Calculated properties

r2SCAN meta-GGA run on Ni(Ga) alloy at 450 K finished: ΔG_seg at grain boundaries = -0.230 eV, E_seg at the most stable site = -0.244 eV, volume change per solute atom = 2.240 Å³
r2SCAN meta-GGA run on Au(Ca) alloy at 900 K finished: ΔG_seg at grain boundaries = -0.438 eV, E_seg at the most stable site = -0.592 eV, volume change per solute atom = 7.262 Å³